Task: estimate the LDA result for a sheet of ZrPtSe<sub>2</sub>Te<sub>2</sub> (remark: doubtful).
Answer: ionization potential 5.04 eV

Task: estimate the LAK result for a sheet of BiSb<sub>3</sub>Te<sub>6</sub> (+1% biaxial strain in its plane).
Answer: ionization potential 5.03 eV

Task: estimate the r2SCAN+D3(BJ) result for a sheet of Bi<sub>4</sub>Sb<sub>2</sub>Te<sub>9</sub> (remark: doubtful).
Answer: ionization potential 5.31 eV

Task: estimate the PBEsol result for a sheet of SnSSe (+1.2% biaxial strain in its plane) (remark: doubtful).
Answer: ionization potential 6.14 eV

Q: What does PBEsol give for a sheet of stannic oxide (+1% uniaxial strain in its plane, at right angles to a shortest lattice vector)?
A: The ionization potential is 8.37 eV.

Task: estimate the HSE06 result for a sheet of mercury(II) iodide.
Answer: ionization potential 7.08 eV

Q: What does r2SCAN give for a sheet of germanium monotelluride?
A: The ionization potential is 4.34 eV.

Task: estimate the PBEsol result for a sheet of sodium hexachloroniobate.
Answer: ionization potential 7.66 eV

Task: estimate the LDA result for a sheet of tungsten disulphide.
Answer: ionization potential 5.84 eV

Task: estimate the HSE06@PBE result for a sheet of BiGaSe<sub>2</sub>Te (on the lattice of BiSbSe2Te) (remark: doubtful).
Answer: ionization potential 6.28 eV

Task: estimate the PBE result for a sheet of Hf<sub>3</sub>ZrSe<sub>7</sub>Te (+1.2% biaxial strain in its plane).
Answer: ionization potential 5.10 eV

Task: estimate the vdW-DF-cx result for a sheet of CaSn<sub>3</sub>O<sub>4</sub> (remark: doubtful).
Answer: ionization potential 4.95 eV

Q: What does PBEsol give for a sheet of ordered MoS<sub>1.5</sub>Se<sub>0.5</sub> (-1.5% uniaxial strain along a shortest lattice vector) (remark: doubtful)?
A: The ionization potential is 5.56 eV.

Q: What does RPBE give for a sheet of Sc2As2SeS3Te2 (remark: doubtful)?
A: The ionization potential is 5.92 eV.

Q: What does HSE06 give for a sheet of CrCl3 (+3% biaxial strain in its plane)?
A: The ionization potential is 8.34 eV.

Task: estimate the PW91 result for a sheet of SnSe.
Answer: ionization potential 4.43 eV